Computed values

| Compound | Space group | Theory | Remark | Energy of mixing from Zr3Cu4Si2 and Zr3Pd4Si2 in the P31m structure [meV/atom] |
|---|---|---|---|---|
| Zr$_{3}$CuPd$_{3}$Si$_{2}$ | P$\bar{6}$2m | LDA | doubtful: it includes the strain energy of another functional's geometry | -59.41 |